Within r2SCAN+U, MnGa2O4 [Imma] (remark: without scattering by spins) is found to have a lattice thermal conductivity along a at 300 K by the Boltzmann equation in r2SCAN+U of 15.97 W/(m K), a lattice thermal conductivity along b at 300 K by the Boltzmann equation in r2SCAN+U of 16.57 W/(m K), a lattice thermal conductivity along c at 300 K by the Boltzmann equation in r2SCAN+U of 17.32 W/(m K), a lattice thermal conductivity in its best direction at 300 K by the Boltzmann equation in r2SCAN+U of 17.32 W/(m K) and a mean lattice thermal conductivity with one isotope of each element at 300 K by the Boltzmann equation in r2SCAN+U of 16.70 W/(m K).
Na4 O6 Te1 Zn1 [C2] was studied in HSE06, with r2SCAN's spin-orbit correction, where its computed band gap in the photodiode equals 4.05 eV.
Within DFT (r2SCAN), Ti₅Al₂C₃ MAX phase is found to have a bulk modulus of 159 GPa.
Within DFT (r2SCAN), Al3 Pt1 Zr2 [R3̄m] is found to have a largest atomic moment of 0.33 μB, a magnetisation of 0.00 T, a size of the spin polarisation at Fermi level of 0.00 % and a lead of parallel spins over the best other order of -10 meV per magnetic atom.
C3 Nb1 Ti2 [Immm] was studied in DFT (r2SCAN), where its energy of formation equals -0.90 eV/atom.
Li5 S4 Y1 [Immm] (temperature: 300) was studied in hybrid DFT (HSE06), where its lattice thermal conductivity along c at 300 K by the Boltzmann equation in HSE06 equals 3.28 W/(m K).
Within phonons at Γ and the response to a field (r2SCAN+rVV10), Ge1 S2 [P4₂/nmc] (temperature: 300, carriers: holes, doping: 19) is found to have a static permittivity, as AMSET was given it of 8.5 and a polar phonon's effective energy of 35 meV.
brownmillerite (Ca₂FeAlO₅) was studied in r2SCAN+U, where its lowest optical vibration at Γ equals 74 cm⁻¹.
Within HSE06+D3, Cu1 In1 Mg2 S4 [I4̄2m] is found to have a volume of 21.2 Å³/atom.
Sr2Pd2Cd [Immm] was studied in DFT (r2SCAN), where its shear modulus equals 23 GPa and its Young's modulus equals 60 GPa.
Within r2SCAN+rVV10, the (110) surface of La3GaO [Pm-3m] is found to have a work function of 2.55 eV.
La2 O7 Sn2 [Fd3̄m] was studied in r2SCAN with independent particles and HSE06's gap, at long wavelengths, where its long-wave birefringence by independent particles equals 0.000 and its long-wave refractive index by independent particles equals 1.98.
In1 S2 Ta1 [P6̄m2] was studied in G0W0 from r2SCAN, where its narrowing of the bands at the Fermi level by G0W0 from r2SCAN equals 2 %, its occupied bandwidth by G0W0 from r2SCAN equals 8.38 eV and its quasiparticle weight Z at the Fermi level by G0W0 from r2SCAN equals 0.697.
Within DD-r2SCANH with spin-orbit coupling, Cu1 K2 Nb1 S4 [Fddd] is found to have a computed band gap of 3.73 eV.
Within DFT (r2SCAN), the (001) face of KNbO₂(SeO₄)·H₂O [P2₁/c] is found to have a surface energy of 0.36 J/m2.
chalcopyrite ZnSiAs2 [I-42d] (bands: r2scan, direction: fastest, kelvin: 300, field: 100, length: 50) was studied in Monte Carlo on r2SCAN's valleys, where its electron mobility along the field by Monte Carlo equals 220 cm²/(V s).